Simulation summary

monoclinic As2Se3, C at an interstitial site (C_i) / G0W0@r2SCAN + r2SCAN+rVV10 relaxation energies (remark: a lower state may be missing; not converged with the cell's size; not checked against measurements) / transition level ε(+2/0) measured from the VBM 0.49 eV / transition level ε(0/-1) measured from the VBM 1.30 eV / transition level ε(-1/-2) measured from the VBM 1.54 eV
m-HfO2, Br incorporated on the O sublattice (Br_O), on the O site with 3 Hf neighbours at a mean 2.08 Å, net spin 0 μB at charge +1 and 1 μB at charge 0 / HISS (remark: this method missed its lab check) / transition level ε(+1/0) measured from the VBM 5.97 eV / transition level ε(+1/0) measured down from the CBM 0.60 eV